{"compound": "Ag3AlO6Sc2", "space_group": "C2/m, No. 12", "method": "GGA-PBEsol", "polycrystalline P-wave velocity [km s⁻¹]": 5.949, "polycrystalline transverse sound velocity [km s⁻¹]": 2.809, "Debye temperature ΘD from the average sound velocity [K]": 403.9}
{"compound": "ordered Zr0.5Ti0.5FeH", "space_group": "C2/m, No. 12", "method": "GGA-PBEsol", "polycrystalline P-wave velocity [km s⁻¹]": 6.319, "polycrystalline transverse sound velocity [km s⁻¹]": 3.183, "Debye temperature ΘD from the average sound velocity [K]": 492.7}
{"compound": "N3TaV2", "space_group": "R32, No. 155", "method": "HSE06", "polycrystalline P-wave velocity [km s⁻¹]": 8.648, "polycrystalline transverse sound velocity [km s⁻¹]": 5.268, "Debye temperature ΘD from the average sound velocity [K]": 827.7}
{"compound": "Ti2NiPtAl10", "space_group": "I4/mmm", "method": "GGA-PBEsol", "polycrystalline P-wave velocity [km s⁻¹]": 6.517, "polycrystalline transverse sound velocity [km s⁻¹]": 3.568, "Debye temperature ΘD from the average sound velocity [K]": 473.0}
{"compound": "AgCaNi4", "space_group": "I-4m2, No. 119", "method": "SevenNet-0 (machine-learned potential)", "polycrystalline P-wave velocity [km s⁻¹]": 4.786, "polycrystalline transverse sound velocity [km s⁻¹]": 2.346, "Debye temperature ΘD from the average sound velocity [K]": 323.6}
{"compound": "CsCl-type RhSm", "method": "PET-OMat-S (machine-learned potential)", "polycrystalline P-wave velocity [km s⁻¹]": 3.749, "polycrystalline transverse sound velocity [km s⁻¹]": 1.748, "Debye temperature ΘD from the average sound velocity [K]": 210.9}
{"compound": "ordered Cs0.5Rb0.5Ag3TeS", "space_group": "Cm, No. 8", "method": "GGA-PBEsol", "polycrystalline P-wave velocity [km s⁻¹]": 2.088, "polycrystalline transverse sound velocity [km s⁻¹]": 1.200, "Debye temperature ΘD from the average sound velocity [K]": 124.5}
{"compound": "BaRa3Te4", "space_group": "Pm-3m, No. 221", "method": "GGA-PBEsol", "polycrystalline P-wave velocity [km s⁻¹]": 2.919, "polycrystalline transverse sound velocity [km s⁻¹]": 1.633, "Debye temperature ΘD from the average sound velocity [K]": 152.5}
{"compound": "ScInGaAlO6", "space_group": "R3", "method": "r²SCAN", "polycrystalline P-wave velocity [km s⁻¹]": 6.874, "polycrystalline transverse sound velocity [km s⁻¹]": 3.964, "Debye temperature ΘD from the average sound velocity [K]": 601.8}
{"compound": "CoCu3", "space_group": "P-6m2", "method": "GGA-PBEsol", "polycrystalline P-wave velocity [km s⁻¹]": 5.354, "polycrystalline transverse sound velocity [km s⁻¹]": 2.648, "Debye temperature ΘD from the average sound velocity [K]": 396.9}
{"compound": "ordered Zr4PtIn1.5Ga1.5", "space_group": "I4/mmm, No. 139", "method": "GGA-PBEsol", "polycrystalline P-wave velocity [km s⁻¹]": 4.556, "polycrystalline transverse sound velocity [km s⁻¹]": 2.412, "Debye temperature ΘD from the average sound velocity [K]": 299.8}
{"compound": "ZrAuGa", "space_group": "F-43m", "method": "MACE-MPA-0 (machine-learned potential)", "polycrystalline P-wave velocity [km s⁻¹]": 4.063, "polycrystalline transverse sound velocity [km s⁻¹]": 1.904, "Debye temperature ΘD from the average sound velocity [K]": 231.4}
{"compound": "HfCrAl4", "space_group": "Pmma", "method": "GGA-PBEsol", "polycrystalline P-wave velocity [km s⁻¹]": 5.709, "polycrystalline transverse sound velocity [km s⁻¹]": 3.168, "Debye temperature ΘD from the average sound velocity [K]": 414.7}
{"compound": "Al4As2BPSb2", "space_group": "Pm, No. 6", "method": "MACE-MPA-0 (machine-learned potential)", "polycrystalline P-wave velocity [km s⁻¹]": 5.336, "polycrystalline transverse sound velocity [km s⁻¹]": 2.767, "Debye temperature ΘD from the average sound velocity [K]": 324.0}
{"compound": "Ca3Cl6Hg3O6Pb2Sn", "space_group": "Cm, No. 8", "method": "GGA-PBEsol", "polycrystalline P-wave velocity [km s⁻¹]": 3.395, "polycrystalline transverse sound velocity [km s⁻¹]": 1.695, "Debye temperature ΘD from the average sound velocity [K]": 208.0}
{"compound": "normal spinel Mg2O4Sn", "space_group": "Fd-3m, No. 227", "measured": "longitudinal speed of sound 6.83 km/s (spinel, polycrystal), transverse speed of sound 3.91 km/s (spinel, polycrystal)", "method": "rigid-ion Morse (force field)", "polycrystalline P-wave velocity [km s⁻¹]": 6.723, "polycrystalline transverse sound velocity [km s⁻¹]": 3.220, "Debye temperature ΘD from the average sound velocity [K]": 476.2}